| Crystal | Symmetry | System | Functional | Remark | Result |
|---|---|---|---|---|---|
| Ba3FeTa2O9 | P-3m1 | neutral Fe-on-Ta antisite, 30-atom cell | HISS | - | net spin moment of the cell 15 μB; largest spin moment on one atom 4.254 μB |
| orthorhombic GaAuSe2 | Pna21, orthorhombic | (100)-oriented surface, 10.1 Å film | PBEsol | - | mean distance to the nearest neighbour 2.445 Å; distance between the film's outermost nuclei 7.775 Å; shortest distance between two atoms 2.377 Å |
| monoclinic Bi2Ba4O | P21/m, monoclinic | neutral Vac_Bi (8-fold site), 28-atom cell, from the pure elements | HSE06 | doubtful: it includes the strain energy of another functional's geometry | formation energy 3.27 eV |
| tetragonal SnY5Se4 | I4/m, tetragonal | - | r2SCAN | - | volume 25.3 Å³/atom |
| orthorhombic BiCdSr2Sb | Cmc21, orthorhombic | - | HSE06 | - | energy of mixing from Sr2CdSb2 and Sr2CdBi2 in the Cmc21 structure 0.815 meV/atom |
| BaMg2Au | R3m | (11-20) surface, 4.8 Å film | PBEsol | - | work function 2.64 eV |
| orthorhombic Co3Ir5 | Cmmm, orthorhombic | neutral Vac_Co (next to 2 Co and 10 Ir), 32-atom cell | MS1 | - | density of states within about 0.4 eV of the Fermi level 1.107 states/eV per atom; spin polarisation near the Fermi level 10.29 %; net spin moment of the cell 21.57 μB; largest spin moment on one atom 1.908 μB |
| tetragonal ZnPd4Ca2Sb3 | P-4m2, tetragonal | neutral Vac_Pd (site 1 of 3), 30-atom cell, from the pure elements | PBEsol | - | formation energy 1.09 eV |
| LaPtCu4 | F-43m | - | HSE06 | - | density of states within about 0.4 eV of the Fermi level 0.402 states/eV per atom |
| tetragonal USbTe | P4/nmm, tetragonal | Se_Te, 1 in 8 | PET-OMat-S (machine-learned potential) | - | substitution energy -0.55 eV |
| tetragonal Al2Ga2Mg | I4/mmm, tetragonal | neutral Mg_Al, 45-atom cell | r2SCAN | doubtful | density of states within about 0.4 eV of the Fermi level 0.253 states/eV per atom |
| tetragonal AlIr2Ta2Sb | I-42d, tetragonal | (110)-oriented surface, 10.7 Å film | PET-MAD-S 1.6 (machine-learned potential) | - | surface energy 2.19 J/m2 |